At the HSE06 level, the (10-10) surface of NiAs-type AlP [P63/mmc] (12.4 Å film) shows a calculated band gap E_g of 0.0 eV. In experiments on bulk AlP (phase not stated), the band gap is 2.5 eV (rounded value).

At the PBEsol level, the (1 0 0) face of TlInSe [#12] (5.4 Å thick film) shows an ionisation energy of 4.2 eV.

At the r2SCAN level, Be replacing Zn in Cu2ZnGeTe4 [#121] (1-in-5 replacement) shows a cell length a of 5.994 angstrom, a lattice parameter c of 11.99 angstrom, a doped-site bond distance d_avg, averaged over the 4 nearest neighbours of 2.499 angstrom and a relative change in mean atomic volume of -1.134 %.

At the r2SCAN level, the (1 1 0) face of AuAg4Zn4 [#139] (6.2 Å thick film) (remark: doubtful: it includes the strain energy of another functional's geometry) shows a surface energy σ of 1.0 J m-2.